zinc-blende carborundum, (110) in-plane biaxial strain of +3%
functional: PBEsol0
calculated electronic band gap: 2.70 eV
experiment: unstrained SiC (3C, F-43m): band gap = 2.39 eV (298 K)

Ag<sub>4</sub>Br<sub>3</sub>Cl [Pm-3m]
functional: PBEsol
E<sub>f</sub>: -0.39 eV atom⁻¹